Computed values

Formula  Symmetry  Theory  Sc–Ru nearest-neighbor distance [Å]  Sc–Si nearest-neighbor distance [Å]
Sc4Ru3Si  P4/mmm  r2SCAN  2.70  2.82